Simulation summary

RPBE ΔSCF on r2SCAN+rVV10 geometries predicts that a surface Ru atom (bonded to 9 Ru, and to F of the adsorbate; level with the adsorbate-free surface's top heavy atom) beside adsorbed atomic F on H/Ru(0001) (1 ML, fcc hollow) (coverage 0.99 per nm²) (remark: its lab check passed, but had no case like this; at best metastable, as a reacted form is lower) has a core-level Ru 3d5/2 binding energy (from the Fermi level, calibrated to one measured line) of 280.26 eV and a core-level Ru 3d5/2 binding-energy shift (relative to the substrate's own line) of 0.27 eV.